First-principles data

Calculations on IrRuNa₄O₆ (C2) with PBEsol (remark: doubtful: it includes the strain energy of another functional's geometry) yield a Na₂IrO₃–Na₂RuO₃ mixing energy (C2/m endmembers as reference) of -10.87 meV atom⁻¹.